DFT results

When the Mg₂V₂O₇(001) [P1̄]/Zn₂V₂O₇(110) [C2/m] interface is calculated with r²SCAN+rVV10 with HSE06 band edges, the valence band lineup (film measured from the substrate) is -0.121 eV and the conduction band lineup (film measured from the substrate) is 0.650 eV.

When the Ba₂MgWO₆(100) [Fm3̄m]/Ba₂ZrO₄(001) [I4/mmm] interface is calculated with r²SCAN+rVV10 with HSE06 band edges, the valence band lineup (film measured from the substrate) is -0.439 eV and the conduction band lineup (film measured from the substrate) is -0.760 eV.

When I4/mmm Ba3In2O6(001) on Fm-3m NaBr(100), fit 2 is calculated with r²SCAN+rVV10 with HSE06 band edges, the valence band lineup (film measured from the substrate) is 0.932 eV and the conduction band lineup (film measured from the substrate) is -2.29 eV.

When P-62m SrP(10-10) on F-43m InP(110) is calculated with r²SCAN+rVV10 with HSE06 band edges, the valence band lineup (film measured from the substrate) is 0.324 eV and the conduction band lineup (film measured from the substrate) is 0.0780 eV.

We ran r²SCAN+rVV10 with HSE06 band edges on the Zn₂PN₃(100) [Cmc2₁]/HfO₂(011) [Pbca] interface, coincidence cell 2 and found that its valence band lineup (film measured from the substrate) is 1.96 eV and its conduction band lineup (film measured from the substrate) is 0.167 eV.

We ran r²SCAN+rVV10 with HSE06 band edges on the CaF₂(111) [Fm3̄m]/Si(111) [Fd3̄m] interface, coincidence cell 3 and found that its valence band lineup (film measured from the substrate) is -5.86 eV and its conduction band lineup (film measured from the substrate) is 2.52 eV. In experiments on the interface of CaF2 with Si, the conduction band offset is 2.8 eV (in size, (111) face, average value, photoemission).

When the ZnSe(110) [F4̄3m]/Cu₂GeSe₃(010) [Cc] interface is calculated with r²SCAN+rVV10 with HSE06 band edges, the valence band lineup (film measured from the substrate) is -1.13 eV and the conduction band lineup (film measured from the substrate) is 0.728 eV.

When the SiO₂(110) [I4̄2d]/BeTe(100) [F4̄3m] interface is calculated with r²SCAN+rVV10 with HSE06 band edges, the valence band lineup (film measured from the substrate) is -4.38 eV and the conduction band lineup (film measured from the substrate) is 1.06 eV.

When the AlInAs₂(100) [P4̄m2] [zincblende (110)]/Cu₂CdGeSe₄(001) [I4̄2m] interface, coincidence cell 2 is calculated with r²SCAN+rVV10 with HSE06 band edges, the valence band lineup (film measured from the substrate) is 0.188 eV and the conduction band lineup (film measured from the substrate) is 0.758 eV.

When the InP(110) [F4̄3m]/ZrO₂(110) [Fm3̄m] interface is calculated with r²SCAN+rVV10 with HSE06 band edges, the valence band lineup (film measured from the substrate) is 2.68 eV and the conduction band lineup (film measured from the substrate) is -0.928 eV.

When the CaZrO₃(010) [Pnma]/SrP(101̄0) [P6̄2m] interface, coincidence cell 2 is calculated with r²SCAN+rVV10 with HSE06 band edges, the valence band lineup (film measured from the substrate) is -3.78 eV and the conduction band lineup (film measured from the substrate) is 0.713 eV.

When the LiCl(100) [Fm3̄m]/SrO(100) [Fm3̄m] interface is calculated with r²SCAN+rVV10 with HSE06 band edges, the valence band lineup (film measured from the substrate) is -0.371 eV and the conduction band lineup (film measured from the substrate) is 2.75 eV.

We ran r²SCAN+rVV10 with HSE06 band edges on the RbBr(110) [Fm3̄m]/Si(110) [Fd3̄m] interface, coincidence cell 3 and found that its valence band lineup (film measured from the substrate) is -3.18 eV and its conduction band lineup (film measured from the substrate) is 1.06 eV.

When the Cu₂MgSiS₄(010) [Pmn2₁]/MgTe₂O₅(010) [Pbcn] interface is calculated with r²SCAN+rVV10 with HSE06 band edges, the valence band lineup (film measured from the substrate) is 0.888 eV and the conduction band lineup (film measured from the substrate) is 0.723 eV.

We ran r²SCAN+rVV10 with HSE06 band edges on the CaSnO₃(010) [Pnma]/SrN₂O₆(100) [Pa3̄] interface and found that its valence band lineup (film measured from the substrate) is 1.47 eV and its conduction band lineup (film measured from the substrate) is -0.103 eV.

We ran r²SCAN+rVV10 with HSE06 band edges on the 6H SiC(0001)B/Cu₂O(111) [Pn3̄m] interface and found that its valence band lineup (film measured from the substrate) is 0.152 eV and its conduction band lineup (film measured from the substrate) is 1.11 eV.